{"formula": "4H-silicon carbide", "case": "Y replacing Si, Wyckoff site 2a, coordination number 4 with C ligands, mean distance 1.88 Å, each chemical potential equal to the energy per atom of the pure element", "xc": "rev-vdW-DF2 with HSE06 band edges", "remark": "not converged with the cell's size; not checked against measurements", "defect formation energy E^f for a mid-gap Fermi level [eV]": 3.51, "thermodynamically stable charge state at EF = E_VBM + Eg/2 [e]": -1}
{"formula": "rutile germanium dioxide", "case": "interstitial C atom, μi = μi(pure element) for every species", "xc": "hybrid DFT (HSE06)", "remark": "a lower state may be missing; not checked against measurements", "defect formation energy E^f for a mid-gap Fermi level [eV]": 3.64, "thermodynamically stable charge state at EF = E_VBM + Eg/2 [e]": 4, "energy of formation for net charge +4 with the electron chemical potential at the VBM [eV]": -3.97, "energy of formation for net charge +2 with the electron chemical potential at the VBM [eV]": -0.16, "energy of formation for net charge 0 with the electron chemical potential at the VBM [eV]": 6.68}
{"formula": "cubic boron arsenide", "sg": "F-43m, no. 216", "case": "interstitial Na atom, μi = μi(pure element) for every species", "xc": "rev-vdW-DF2 with HSE06 band edges", "remark": "a lower state may be missing; not checked against measurements", "defect formation energy E^f for a mid-gap Fermi level [eV]": 4.14, "thermodynamically stable charge state at EF = E_VBM + Eg/2 [e]": 1}
{"formula": "tetragonal lead titanate", "sg": "P4mm, no. 99", "case": "Y replacing Ti, μi = μi(pure element) for every species", "xc": "r2SCAN with HSE06 band edges", "remark": "not checked against measurements", "defect formation energy E^f for a mid-gap Fermi level [eV]": 0.31, "thermodynamically stable charge state at EF = E_VBM + Eg/2 [e]": -1}
{"formula": "rhombohedral yttrium oxyfluoride", "sg": "R-3m, no. 166", "case": "Na replacing Y, μi = μi(pure element) for every species", "xc": "hybrid DFT (HSE06)", "remark": "a hybrid suits this metal reservoir poorly; not checked against measurements", "defect formation energy E^f for a mid-gap Fermi level [eV]": 6.08, "thermodynamically stable charge state at EF = E_VBM + Eg/2 [e]": -2, "energy of formation for net charge 0 with the electron chemical potential at the VBM [eV]": 8.99, "energy of formation for net charge -2 with the electron chemical potential at the VBM [eV]": 12.71}
{"formula": "beta-Ga2O3", "sg": "C2/m", "case": "interstitial Cu, with the pure elements as reservoirs", "xc": "r2SCAN with HSE06 band edges", "remark": "a lower state may be missing; not checked against measurements", "defect formation energy E^f for a mid-gap Fermi level [eV]": 1.71, "thermodynamically stable charge state at EF = E_VBM + Eg/2 [e]": 1}
{"formula": "rhombohedral Bi2Te3", "sg": "R-3m", "case": "interstitial Cr, with the pure elements as reservoirs", "xc": "r2SCAN+rVV10 with HSE06 band edges", "remark": "a lower state may be missing; not checked against measurements", "defect formation energy E^f for a mid-gap Fermi level [eV]": 0.33, "thermodynamically stable charge state at EF = E_VBM + Eg/2 [e]": 2}
{"formula": "ordered Hf0.5Zr0.5O2", "sg": "P-1, no. 2", "case": "N replacing O, ordered alloy, Wyckoff position 2i with 1 Hf, 2 Zr and 1 O neighbors at an average distance of 2.20 Å, chemical potentials of the pure elements", "xc": "r2SCAN with HSE06 band edges", "remark": "not checked against measurements", "defect formation energy E^f for a mid-gap Fermi level [eV]": 4.88, "thermodynamically stable charge state at EF = E_VBM + Eg/2 [e]": -1}
{"formula": "B-Ta2O5", "sg": "C2/c", "case": "In on Ta's site, with the pure elements as reservoirs", "xc": "rev-vdW-DF2 with HSE06 band edges", "remark": "not checked against measurements", "defect formation energy E^f for a mid-gap Fermi level [eV]": 6.28, "thermodynamically stable charge state at EF = E_VBM + Eg/2 [e]": -2}
{"formula": "YAl3N4", "sg": "Cm, no. 8", "case": "As replacing Al, ordered compound, not a random alloy, Wyckoff site 2a, 4 × N at d_avg = 1.96 Å, Δμi = 0 for every element i (relative to the pure element)", "xc": "hybrid DFT (HSE06)", "remark": "not checked against measurements", "defect formation energy E^f for a mid-gap Fermi level [eV]": 4.02, "thermodynamically stable charge state at EF = E_VBM + Eg/2 [e]": 2, "energy of formation for net charge +2 with the electron chemical potential at the VBM [eV]": 0.28, "energy of formation for net charge 0 with the electron chemical potential at the VBM [eV]": 4.16, "energy of formation for net charge -2 with the electron chemical potential at the VBM [eV]": 10.02, "energy of formation for net charge -3 with the electron chemical potential at the VBM [eV]": 13.54}
{"formula": "InAl7N8", "sg": "Cm", "case": "As on In's site, an ordered alloy, with the pure elements as reservoirs", "xc": "r2SCAN with HSE06 band edges", "remark": "not checked against measurements", "defect formation energy E^f for a mid-gap Fermi level [eV]": 0.89, "thermodynamically stable charge state at EF = E_VBM + Eg/2 [e]": 2}
{"formula": "ferroelectric lithium tantalate", "case": "La replacing Li, μi = μi(pure element) for every species", "xc": "hybrid DFT (HSE06)", "remark": "a hybrid suits this metal reservoir poorly; not checked against measurements", "defect formation energy E^f for a mid-gap Fermi level [eV]": -3.46, "thermodynamically stable charge state at EF = E_VBM + Eg/2 [e]": 2, "energy of formation for net charge +2 with the electron chemical potential at the VBM [eV]": -8.95}